First-principles data

Within r²SCAN+rVV10, FrRbI2 (space group R-3m) is found to have a NN Rb–I separation of 3.67 Å and a NN Fr–I separation of 3.89 Å.
Within r2SCAN, ScIn3F6 (space group Fmmm) is found to have an electron density-of-states effective mass of 1.1 m₀, an effective density of states in the conduction band at room temperature of 3.1e+19 cm^-3, an E_CB2 − E_CB1 of 1.84 eV, a mh* of 2.0 m₀, a DOS effective mass m*_DOS (holes) of 6.3 m₀ and an effective density of states in the valence band at room temperature of 4e+20 cm^-3.
V2FeGe (space group Ama2) was studied in r2SCAN, where its V 3d projected DOS at the Fermi level (states/eV per V atom) equals 0.78, its Fe 3d projected DOS at the Fermi level (states/eV per Fe atom) equals 0.52, its Ge 4s projected DOS at the Fermi level (states/eV per Ge atom) equals 0.014 and its Ge 4p projected DOS at the Fermi level (states/eV per Ge atom) equals 0.10.
Within r2SCAN, Cr2Ni3Pt4 (space group C2/m) is found to have a Cr 3d projected DOS at the Fermi level (states/eV per Cr atom) of 0.82, a Ni 3d projected DOS at the Fermi level (states/eV per Ni atom) of 1.19 and a Pt 5d projected DOS at the Fermi level (states/eV per Pt atom) of 0.57.
MgNi2In (space group P4/mmm) was studied in r2SCAN, where its ε″ (interband, 3 eV) equals 10 and its ε″ (interband, 5 eV) equals 7.2.
Within r2SCAN, Sc2FePtC (space group P4/mmm) is found to have a compression modulus of 139 GPa.
Within r2SCAN, Hf2FePdBi2 (space group I-42d) is found to have a shear modulus of 55.8 GPa, a tensile modulus of 146 GPa, a Poisson's ratio σ of 0.31, a crystal density of 12.4 g/cm³, a bulk modulus B of 128 GPa and a universal anisotropy of 0.07.
Within r²SCAN+U+rVV10, GeVI4 (space group C2/m) is found to have a Ge-site Vzz of 0.82 ×10²¹ V/m², a germanium electric field gradient (EFG) asymmetry parameter of 0.24, a magnitude of CQ(Ge) of 3.86 MHz, a highest NQR transition frequency for Ge of 0.641 MHz, a V-site Vzz of 0.30 ×10²¹ V/m² and a vanadium electric field gradient (EFG) asymmetry parameter of 0.26.
Within r2SCAN, PdCu4 (space group I4/m) is found to have an elastic constant C16 of -25.8 GPa.
Within r2SCAN, NiPtZn3Sn2 (space group P6_3/mmc) is found to have a 400–700 nm absorption cross section per volume of a sphere in water in the small-particle limit of 14 μm²/μm³ and a 700–1350 nm absorption cross section per volume of a sphere in water in the small-particle limit of 5.9 μm²/μm³.
Within r2SCAN, Ca2Pd2In (space group C2/c) is found to have an average Ca Bader charge of 1.37 e, an average Pd Bader charge of -1.20 e and an average In Bader charge of -0.34 e.
Within r²SCAN+rVV10, SnBrCl (space group Pnma) is found to have a per-atom electron population of the occupied Sn(5s) states of 1.9, a VBM-referenced center of mass of the occupied Sn 5s partial DOS of -4.60 eV, a per-atom electron population of the occupied Sn(5p) states of 1.4, a per-atom electron population of the occupied Br(4p) states of 5.3, a VBM-referenced center of mass of the occupied Br 4p partial DOS of -1.88 eV and a per-atom electron population of the occupied Cl(3p) states of 5.4.
Within r2SCAN, RbYP4O12 (space group P2_1/c) is found to have a conduction-band effective mass at 13° from the normal to the (001) plane of 0.54 m₀, a b-axis electron effective mass of 0.56 m₀ and an electron mass 13° off the a-axis of 0.58 m₀.
Within r2SCAN, Hf4NiSi (space group P4/mcc) is found to have a DOS(EF) (with SOC) of 0.80 per eV per atom and an E_coh (SOC) of 6.08 eV per atom.
RbAg2MoBr8 (space group P-1) was studied in r²SCAN+U+rVV10, where its formation energy from the elements equals -0.7 eV per atom.
Within r²SCAN shifted to the HSE06 gap, CaLa2SnO6 (space group R-3) is found to have a refractive index at 589 nm (E ⊥ c) of 2.03 and a refractive index along the c axis at 589 nm of 1.96.
SrZrF6 (space group Fm-3m) was studied in r2SCAN, where its bandgap pressure coefficient αP equals 56.5 meV/GPa, its computed dE_g/d ln V equals -2.91 eV, its computed direct-gap volume deformation potential aV equals -2.91 eV and its bulk modulus B equals 51.4 GPa.
Within r2SCAN, TbCoSn2 (space group P-1) is found to have a per-atom electron population of the occupied Sn(5p) states of 2.8 and a Sn 5p-band center vs. EF (occupied states) of -3.08 eV.
Zr5Cu4Al (space group P4/mmm) was studied in r2SCAN, where its lightness (L*) equals 77, its CIE a* equals 0.00, its b* (CIELAB color) equals 4 and its C*ab equals 4.
LaY3Cr4O12 (space group Pm) was studied in r²SCAN+U, where its per-atom electron population of the occupied La(5d) states equals 1.2, its VBM-referenced center of mass of the occupied La 5d partial DOS equals -3.74 eV, its per-atom electron population of the occupied La(4f) states equals 0.2, its VBM-referenced center of mass of the occupied La 4f partial DOS equals -2.61 eV, its per-atom electron population of the occupied Y(4d) states equals 1.2 and its VBM-referenced center of mass of the occupied Y 4d partial DOS equals -3.69 eV.
SrCuCrTe3 (space group Cmcm) was studied in r²SCAN + spin-orbit coupling, where its Cu orbital magnetic moment (spin quantization axis along b) equals 0.000 μB, its Cr orbital magnetic moment (spin quantization axis along b) equals 0.031 μB, its orbital moment of Cu for a-axis magnetisation equals -0.002 μB and its orbital moment of Cr for a-axis magnetisation equals 0.020 μB.
Ag2SiSe3 (space group Cc) was studied in r²SCAN+rVV10 shifted to the HSE06 gap, where its RI (long-wavelength limit) equals 2.74, its electronic dielectric constant equals 7.51, its refractive index n (λ = 589 nm) equals 3.04, its long-wavelength birefringence equals 0.178, its birefringence at 589 nm equals 0.258 and its lowest photon energy with direct absorption coefficient α_dir ≥ 1 μm⁻¹ equals 2.31 eV.
Within r²SCAN+rVV10, Ag2NbF8 (space group C2/m) is found to have a ⟨V_Bader⟩(Ag) of 16.9 Å³, a ⟨V_Bader⟩(Nb) of 8.4 Å³ and a ⟨V_Bader⟩(F) of 14.3 Å³.
C7H15NO3 (space group P2_1) was studied in r²SCAN+rVV10, where its compression modulus equals 16 GPa.
Within r2SCAN, Sr2PtO3 (space group Immm) is found to have a computed direct band gap with SOC of 1.27 eV.
La2Ag3SnSe6 (space group C2/m) was studied in r²SCAN+rVV10, where its NN Ag–Se separation equals 2.83 Å, its NN Sn–Se separation equals 2.87 Å and its NN La–Se separation equals 2.98 Å.
ZnTi2Sn2O7 (space group C2/c) was studied in r²SCAN+rVV10, where its mean atomic volume equals 16 Å³ per atom.
Within HSE06, Rb2PoCl4 (space group I4/mmm) is found to have a computed direct band gap of 3.05 eV, a computed electronic band gap Eg with SOC included of 3.35 eV and a computed direct band gap with SOC of 3.43 eV.
Na3FeSiO4(CO3) (space group P2_1/m) was studied in r²SCAN+U shifted to the HSE06 gap, where its RI (long-wavelength limit) equals 1.67, its electronic dielectric constant equals 2.78, its refractive index n (λ = 589 nm) equals 1.70, its long-wavelength birefringence equals 0.059, its birefringence at 589 nm equals 0.059 and its reciprocal dispersive power equals 28.
PtInF6 (space group C2/m) was studied in r²SCAN+rVV10, where its electron effective mass m* equals 3.00 m₀.
Within HSE06, FrAgF3 (space group I4/mcm) is found to have a computed electronic band gap of 2.1 eV.
Within r²SCAN+rVV10, ZnMnAl4Se8 (space group P-4) is found to have a Néel temperature TN of 8.8 K, a mean-field transition temperature TMF of 15 K, a Weiss constant θ of -22 K and a bandwidth of spin-wave excitations of 1.9 meV.